Simulation summary

monoclinic ordered Hf$_{0.5}$Zr$_{0.5}$S$_2$ (P2/m), atomically thin sheet, 2 layers; r²SCAN+D3(BJ)-ATM; cleavage energy: 0.3 J/m²
BiSbTe2Se (R3m), sheet, 1 layer; PET-MAD-S 1.6+D3(BJ) (machine-learned potential); cleavage energy: 0.4 J/m²
orthorhombic GeS (Pnma), sheet, 5 layers; rVV10; cleavage energy: 0.6 J/m²
monoclinic ordered Bi$_2$S$_{0.5}$Se$_{2.5}$ (C2/m), atomically thin sheet, 1 layer; PBE+D3(BJ); cleavage energy: 0.4 J/m²
Al2SeS (P63mc), sheet, 3 layers; MACE-MPA-0+D3(BJ) (machine-learned potential); cleavage energy: 0.2 J/m²
tetragonal ordered CuS$_{0.5}$Te$_{0.5}$ (P4mm), atomically thin sheet, 1 layer; PBE+D3; cleavage energy: 0.7 J/m²
CeLaTe6 (Amm2), sheet, 1 layer; PBE+D3(BJ) (remark: doubtful); cleavage energy: 0.5 J/m²
rhombohedral GeSb$_2$S$_2$Te$_2$ (R3m), atomically thin sheet, 1 layer; DFT-LDA; cleavage energy: 0.4 J/m²
monoclinic TiIrBr$_6$ (C2), atomically thin sheet, 1 layer; PBE+D3(BJ); cleavage energy: 0.2 J/m²
monoclinic HfZrS$_2$Se$_2$ (Cm), atomically thin sheet, 2 layers; optB88-vdW; cleavage energy: 0.4 J/m²
monoclinic NbSnS$_4$ (P2/m), atomically thin sheet, 3 layers; optB88-vdW; cleavage energy: 0.4 J/m²
NbWS4 (Pm), sheet, 1 layer; rev-vdW-DF2; cleavage energy: 0.5 J/m²